Calculated properties

## Pd2Pt3 (space group R-3m)
GGA-PBEsol results
lattice parameter along the a axis: 2.750 Å
lattice parameter c: 33.87 Å
crystallographic density Dx: 17.92 g/cm3
nearest-neighbor distance averaged over all atoms: 2.750 Å
shortest interatomic distance d_min: 2.750 Å

## face-centered cubic palladium
GGA-PBEsol results
lattice parameter along the a axis: 3.881 Å
crystallographic density Dx: 12.10 g/cm3
nearest-neighbor distance averaged over all atoms: 2.744 Å
shortest interatomic distance d_min: 2.744 Å
expt.: a = 3.91 Å (fcc), density = 12 g/cm³ (at STP)

## In3GaSbP3 (space group R3m), Sn substituting for Ga, 1 in 4
r²SCAN results
lattice parameter along the a axis: 8.500 Å
lattice parameter c: 10.35 Å
average bond length at the dopant site (4 nearest neighbors): 2.664 Å
lattice volume change on a per-atom basis: 2.042 %

## InMg (space group Amm2)
r²SCAN results
lattice parameter along the a axis: 4.760 Å
lattice parameter b: 3.371 Å
lattice parameter c: 5.888 Å
crystallographic density Dx: 4.891 g/cm3
nearest-neighbor distance averaged over all atoms: 3.078 Å
mean In–neighbor distance (12 nearest neighbors): 3.232 Å